First-principles data

Cr2Sb2Fe2O9 (P2_1/c) / r²SCAN / largest spin moment on one atom: 3.970 μB
NiCu2Sn (P-6m2) / rSCAN / density of states within about 0.2 eV of the Fermi level: 0.576 states/eV per atom / mean Fermi velocity: 5.961 10⁵ m/s
Nb3Al3C5 (P6_3/mmc) / SevenNet-0 (machine-learned potential) (remark: without LO-TO splitting) / highest zone-center phonon frequency: 770 cm-1
In3GaAl2Sb6 (P-4m2) / GGA-PBE (remark: doubtful: the gap is so narrow that the bands may be inverted) / mean electron effective mass: 0.02 m_e
Ge2BiSb3Te8 (R3m), -1% biaxial strain in the (0001) plane / GGA-PBE / density of states within about 0.4 eV of the Fermi level: 0.403 states/eV per atom / energy relative to the unstrained cell: 1.347 meV/atom / mean in-plane stress, positive in tension: -0.673 GPa
Sn2GeSi (Pm), +1.2% shear, axes [010] and [100] / GFN1-xTB (tight binding) / energy relative to the unstrained cell: -1.891 meV/atom / shear stress: 0.118 GPa
InGaSb2 (P3m1), biaxially strained by -2% in the (0001) plane / WC (remark: without LO-TO splitting) / highest zone-center phonon frequency: 215 cm-1
YSc2GaN4 (C2/m), -3.6% uniaxial strain along [001], other dimensions held / MACE-MPA-0 (machine-learned potential) / energy relative to the unstrained cell: 18.69 meV/atom / uniaxial stress, positive in tension: -14.72 GPa
Sr2HfPbO6 (P4/mmm), at 6 gigapascals / GGA-PBEsol / theoretical band gap: 2.3 eV
Ba2TiSnO6 (P4/mmm), biaxially strained by -2.4% in the (100) plane / GGA-PBEsol (remark: doubtful) / mean electron effective mass: 0.65 m_e
HfTi3O8 (Cmmm), biaxially strained by +1.5% in the (010) plane / GGA-PBEsol / longest distance from O to its first shell of neighbours: 2.079 Å / strain normal to the (010) plane: -0.491 %
TiWRu2 (P4/mmm) / GGA-PBEsol / formation energy: -0.3 eV/atom